Within PBE, RbWP2F (P4/mmm) is found to have a formation enthalpy of -0.5 eV atom⁻¹.

TaWMoAl (F-43m) was studied in LDA, where its formation enthalpy equals 0.1 eV atom⁻¹.